First-principles data

1. titanium orthosilicate (P2, no. 3): DFT (PBEsol) calculated largest energy gap near the Fermi level 3.565 eV, calculated E_gap (HOMO-LUMO) 3.565 eV
2. FeCu (P4/mmm): MACE-MPA-0 (machine-learned potential) lowest zone-center optical phonon frequency (negative if imaginary) 163.8 cm^-1
3. In2Ga4P5As (Pm, no. 6): DFT (PBE) calculated largest energy gap near the Fermi level 0.774 eV, calculated E_gap (HOMO-LUMO) 0.774 eV
4. Ba4Al2TaNbO12 (I4/mmm, no. 139): DFT (PBE) crystal density 6.754 g cm⁻³, mean distance to the closest neighbouring atom 2.146 Å, lattice parameter a 5.704 Å, c-axis length 16.16 Å, Ta–neighbour distance averaged over the 6 closest atoms 2.005 Å, Nb–neighbour distance averaged over the 6 closest atoms 2.006 Å